Mg2Sc3Pd4(10-10) [#164], film 7.9 angstroms in thickness by WC -> density of states N(E) averaged over approximately EF ± 0.2 eV 0.821 states/eV per atom
Sr2MgS2I2 [#139] by MACE-MPA-0 (machine-learned potential) -> cell volume per atom 29.9 A^3/atom